Relaxed structures from a DFT study of AlCl3 adsorbed on Al/Sc-terminated Al3Sc(111) precovered with 2.5 Me-amd per nm²

They can include metastable forms and reference structures, such as a clean host or a free molecule. Learned potentials proposed many of the starting structures, and made any amorphous part.

A slab (Al84C20H45N10Sc28), relaxed in rev-vdW-DF2 with the first 56 atoms held:
187
Lattice="15.3199 0 0 -7.66 13.2674 0 0 0 27.5" pbc="T T F"
Sc 0 0 6
Al 7.66 0 6
Al 2.736 0.948 6
Al 10.396 0.948 6
Sc 5.471 1.895 6
Al 13.131 1.895 6
Al 0.547 2.843 6
Al 8.207 2.843 6
Al 3.283 3.791 6
Sc 10.943 3.791 6
Al -1.641 4.738 6
Al 6.019 4.738 6
Sc 1.094 5.686 6
Al 8.754 5.686 6
Al -3.83 6.634 6
Al 3.83 6.634 6
Al -1.094 7.581 6
Sc 6.566 7.581 6
Al 1.641 8.529 6
Al 9.301 8.529 6
Sc -3.283 9.477 6
Al 4.377 9.477 6
Al -0.547 10.424 6
Al 7.113 10.424 6
Al -5.471 11.372 6
Sc 2.189 11.372 6
Al -2.736 12.32 6
Al 4.924 12.32 6
Al 6.019 0.316 8.364
Al 13.678 0.316 8.364
Al 1.094 1.264 8.364
Sc 8.754 1.264 8.364
Al 3.83 2.211 8.364
Al 11.49 2.211 8.364
Sc -1.094 3.159 8.364
Al 6.566 3.159 8.364
Al 1.641 4.107 8.364
Al 9.301 4.107 8.364
Sc 4.377 5.054 8.364
Al 12.037 5.054 8.364
Al -0.547 6.002 8.364
Al 7.113 6.002 8.364
Al 2.189 6.95 8.364
Sc 9.848 6.95 8.364
Al -2.736 7.897 8.364
Al 4.924 7.897 8.364
Sc 0 8.845 8.364
Al 7.66 8.845 8.364
Al -4.924 9.793 8.364
Al 2.736 9.793 8.364
Al -2.189 10.74 8.364
Sc 5.471 10.74 8.364
Al 0.547 11.688 8.364
Al 8.207 11.688 8.364
Sc -4.377 12.636 8.364
Al 3.283 12.636 8.364
Al 4.387 0.614 10.747
Sc 12.072 0.654 10.706
Al 7.139 1.59 10.723
Sc 2.208 2.518 10.709
Al -0.012 4.389 10.7
Sc 7.66 4.411 10.739
Al 2.765 5.352 10.693
Al 0.543 7.246 10.664
Al 6.03 9.123 10.735
Al -1.675 9.153 10.686
Al 3.785 11.053 10.689
Sc -1.038 12.016 10.719
Al -6.016 12.983 10.738
Al -0.555 1.625 10.807
Al 9.863 2.529 10.75
Al 4.919 3.504 10.75
Al 12.563 3.491 10.754
Al 10.354 5.367 10.763
Al 5.459 6.287 10.801
Al 8.175 7.267 10.789
Al -4.443 8.156 10.831
Al 1.058 10.027 10.821
Sc 8.771 10.142 10.818
Al -3.822 11.094 10.776
Al 6.537 11.951 10.845
Al 1.641 13.006 10.786
Sc -2.203 6.286 10.872
Sc 3.289 8.178 10.864
Sc 1.104 5.687 12.913
Al 10.426 1.03 13.046
Sc 5.478 1.923 13.022
Al -0.914 7.663 12.995
Al 4.486 9.633 12.973
Al 4.768 12.32 13.047
Al 0.609 2.946 13.107
Sc -3.292 9.486 13.089
Al -0.657 10.389 13.075
Sc 2.102 11.383 13.124
Al -2.66 12.413 13.071
Sc 0.021 0.051 13.157
Al 2.781 0.928 13.25
Al 13.132 1.943 13.23
Al 8.172 2.756 13.163
Al 3.281 3.777 13.151
Al 6.021 4.709 13.229
Al 8.711 5.748 13.176
Al 11.403 6.644 13.235
Al 9.121 8.498 13.209
Al -5.327 11.421 13.238
Al 7.625 0.06 13.344
Sc 10.919 3.835 13.257
Sc 6.434 7.585 13.311
Al 7.08 10.483 13.266
Al -1.599 4.685 13.43
Al 1.643 8.475 13.351
Al 3.759 6.452 13.494
N -3.74 7.987 14.63
N 13.914 0.873 14.668
N 1.699 9.902 14.703
N -4.61 10.306 14.721
N 7.06 11.826 14.687
N 0.834 12.226 14.73
C 0.474 10.771 14.793
C 5.852 12.703 14.757
C -4.961 8.85 14.86
N 11.402 4.03 15.415
N -1.742 4.804 15.386
H -1.913 7.34 15.436
N 5.69 7.738 15.427
H 9.374 3.504 15.531
H 2.265 5.026 15.486
H 0.03 5.901 15.454
N 3.809 6.425 15.457
H 7.272 9.081 15.502
H 9.146 0.676 15.748
H -0.661 2.538 15.705
H 3.414 9.19 15.678
H 8.634 10.954 15.749
H -3.876 12.039 15.677
C -2.882 7.724 15.79
C 14.231 1.551 15.933
C 2.435 9.622 15.94
C -4.119 10.993 15.926
H 4.634 11.359 15.932
C 7.896 11.75 15.89
H 4.061 13.049 15.918
H -0.674 9.37 15.969
C -0.383 10.429 15.999
H -1.289 11.051 16.011
C 4.957 12.41 15.957
C 1.146 12.922 15.986
C 12.507 4.374 16.073
C -0.577 5.268 16.125
C 4.732 7.121 16.12
H -6.852 12.676 16.08
C 10.233 3.65 16.208
C 2.829 5.647 16.201
H 9.334 7.468 16.174
C 9.748 8.489 16.208
C 6.518 8.663 16.182
H -3.209 10.536 16.343
H -2.679 8.629 16.38
H -0.353 1.003 16.541
H 0.068 4.442 16.48
H -3.314 6.966 16.468
H 8.952 9.179 16.494
H 2.625 10.527 16.537
H 13.326 1.703 16.551
H 1.905 8.894 16.587
H 5.94 9.518 16.582
H 1.95 12.435 16.561
H 0.259 13.01 16.64
H 2.108 6.286 16.744
H -4.875 11.013 16.732
H 10.377 2.697 16.752
H 7.306 11.519 16.796
H 9.939 4.434 16.928
H 3.299 4.949 16.916
H 0.158 10.605 16.948
H 5.456 12.593 16.927
H -0.843 5.901 16.99
H 7.054 8.178 17.015
H -4.824 8.525 17.019
C 12.574 4.284 17.58
C 4.691 7.246 17.624
H -1.729 4.063 17.923
H 4.668 8.306 17.917
H 11.908 3.502 17.962
H 12.265 5.236 18.046
H 3.822 6.752 18.065
H 5.6 6.812 18.069
